DFT results

DFT (r2SCAN) gives Ba₂NiGe (R3m, No. 160) an ab-plane electron-phonon resistivity at 300 K of 44.80 μΩ cm, a c-axis electron-phonon resistivity at 300 K of 111.0 μΩ cm and a dimensionless electron–phonon coupling λel-ph of 0.211.
evGW@r²SCAN predicts that Cs4Cu4Te3Se (Cm) (-4.5% uniaxial strain along [100]) has a calculated minimum direct band gap of 2.424 eV.
HSE06+D3 predicts that TeBr3 (Cm) has a lowest zone-center optical phonon frequency (negative if imaginary) of 21.60 cm⁻¹.
DFT (r2SCAN) gives CuAl₃As₂Se₂ (P4̄m2, No. 115) an elastic constant C13 of 56.87 GPa, an elastic constant C33 of 105.2 GPa, an elastic constant C44 of 47.85 GPa, an isotropic Poisson ratio (VRH) of 0.284, a speed of sound (longitudinal, polycrystalline) of 5.429 km/s and a transverse wave speed cT in a polycrystalline solid of 2.981 km/s.
DFT (PBEsol) predicts that MgHfSiO5 (Cc) (on the lattice of MgTiSiO5) has a calculated minimum direct band gap of 4.573 eV.
WC gives YHfZn4 (P4/mmm) a mean atomic volume of 17 Å³/atom.
DFT (PBEsol) gives MgZn₄Te₂Se₃ (P1, No. 1) an E_form of -0.6 eV per atom.
hybrid DFT (HSE06) gives Ti2Pb (Cmcm) (remark: doubtful: it relaxed to a cell whose proportions differ from the given one's by over 8%) an E_form of -0.1 eV per atom.
DFT (r2SCAN) gives LuAg₂GaS₄ (I4̄, No. 82) an average electron effective mass of 0.29 m_0.
hybrid DFT (HSE06) predicts that Fr₃CsBr₄Cl₄ (Amm2, No. 38) (remark: without LO-TO splitting) has a highest optical phonon frequency at Γ of 260 cm⁻¹.
hybrid DFT (HSE06) predicts that TiCoCuAl (Pmm2) (remark: doubtful: it includes the strain energy of another functional's geometry) has an E_form of 0.0 eV per atom.
LMBJ predicts that Pd3PtAg2S6 (P-3m1) (remark: doubtful) has an average electron effective mass of 0.38 m_0.
DFT (PBEsol) gives PbZn₄Te₃Se₂ (C2/m, No. 12) a lowest zone-center optical phonon frequency (negative if imaginary) of -46.40 cm⁻¹.
SCAN gives HfNb2 (P-6m2) a DOS near EF (about ±0.2 eV) of 1.109 states/eV per atom and a Fermi-surface average of vF of 3.539 10⁵ m/s.
DFT (r2SCAN) predicts that Fe2Pd4CuPt (Cmmm) (at 4 GPa) has a mean atomic volume of 14 Å³/atom.
HSE06+D3(BJ) gives Re₃S₃SeTe₂ (Cm, No. 8) a total magnetic moment per atom of 0.1 Bohr magnetons per atom.